DFT results

With LAK on r2SCAN geometries, we obtain for an O atom (bonded to 3 In and 1 Ga; to 2 In and 1 Ga without the defect; 3.35 Å from the defect) at interstitial H (charge -1; as a hydroxyl; nearest metals Zn at 2.3 Å, Ga at 2.5 Å, Zn at 2.8 Å, Ga at 2.9 Å and Ga at 3.2 Å) in InGaZnO$_{4}$ with an amorphous structure (remark: such values missed their lab check; a learned potential made the glass; it may ionize in a larger cell; metals trap two of the electrons, and in HSE06 such forms are almost never as stable as charge +1; includes a lasting rearrangement of the glass) a ¹⁷O quadrupolar coupling constant C_Q of 3.99 MHz.